With rev-vdW-DF2//r²SCAN+rVV10, we obtain for the reaction N-H* + TiCl4 → N-TiCl3* + HCl (first ligand exchange) on AlN(10-10) surface terminated by one NH2 per top-layer Al and one H per top-layer N (A = 0.93 nm² per surface cell) (remark: not checked against measurements; other bonds change too) an energy of reaction between isolated reactants and isolated products of -0.44 eV, a reaction energy excluding product desorption (separated reactants to adsorbed products) of -1.93 eV and a desorption energy of the volatile product of 1.49 eV.